Calculated properties

## W replacing Si at a (101) twin boundary in NiSi (MnP-type), 0.99 at/nm² of solute
PBEsol results
remark: not checked against measurements; a lower structure may exist
ΔE_seg, most stable site, referenced to the like site in bulk NiSi (negative for binding): -1.28 eV